Simulation summary

Formula  Space group  Case  Method  Remark  Result
SiC  F-43m  recoiling C atom, bonded to 4 Si, 184-atom cell at 0 K, kicked along [-0.08 -1 -0.75], 33° from pointing at a bonded neighbour, on a line that passes 0.5 Å from the C atom 3.0 Å ahead  r2SCAN molecular dynamics  not checked against measurements; the damage lies in a narrow window, as a stronger kick left none  threshold displacement energy (for any lasting damage) 28.4 eV; threshold displacement energy (for a Frenkel pair, not necessarily of the struck atom) 34.2 eV
molybdenum disulfide  -  recoiling S atom, 2H polytype, bonded to 3 Mo, 150-atom cell at 0 K, at r2SCAN+rVV10's lattice, kicked about 3° off [000-1], 128° from pointing at a bonded neighbour, on a line that passes 0.2 Å from the Mo atom 4.7 Å ahead  r2SCAN molecular dynamics  not checked against measurements  threshold displacement energy (for any lasting damage) 7.93 eV